Computed values

formula	space group	functional	remark	energy of mixing ΔE$_{mix}$ (reference states: Zr$_{2}$O and Hf$_{2}$O, both in space group P42/mnm) [meV/atom]
Hf3ZrO2	Imma	DFT (r2SCAN)	doubtful: the cell and its end members may not have kept one structure	1.375